Simulation summary

trigonal Hg5 S1 Se1 Te4 Zn1 (P3m1, #156), superlattice, 2/2 stacking; DFT-r2SCAN; atomic volume: 31.7 Å3/atom
rhombohedral C2 Ga1 Hf4 In1 (R$\bar{3}$m, #166), superlattice, 1/1 stacking; DFT-HSE06; formation energy per atom: -0.81 eV per atom